DFT results

[r2SCAN] TiCoBi [F-43m]: crystal density = 9.77 g cm⁻³, decomposition energy ΔE_d (compound minus competing phases) = 1 meV per atom, E_coh per atom = 4.17 eV atom⁻¹
[r2SCAN] IrCuGe4 [I4/mcm]: crystal density = 7.95 g cm⁻³, decomposition energy ΔE_d (compound minus competing phases) = 223 meV per atom, E_coh per atom = 4.33 eV atom⁻¹, DOS at E_F = 0.21 per eV per atom
[PBE] Os3ErSi2 [Imma, orthorhombic] (remark: 4f moments left out): magnetic moment = 0.00 μB per atom
[r2SCAN] Ni6Co11Ca2 [R-3m, rhombohedral]: magnetic moment = 1.20 μB per atom
[r2SCAN+U] VAgF7 [C2, monoclinic]: magnetic moment = 0.00 μB per atom
[PBEsol+DMFT at 600 K, paramagnetic] NbCo2O6 [P-31m, trigonal], double counting: following, kelvin: 600: energy gap from paramagnetic DMFT = 0.0 eV, mass enhancement m*/m from DFT+DMFT = 1.6, γ_DMFT per f.u. = 43.4 mJ/(mol K²), maximum persistent local magnetic moment along one axis in the paramagnetic state (DMFT) = 0.4 Bohr magnetons, largest DMFT instantaneous local moment m_inst along the spin quantisation axis = 1.33 Bohr magnetons
[PBE] SmFe2SiC [Cmcm] (remark: 4f levels left out): calculated bandgap = 0.00 eV
[r2SCAN] ZrYO2N [P-3m1, trigonal]: magnetic moment = 0.00 μB per atom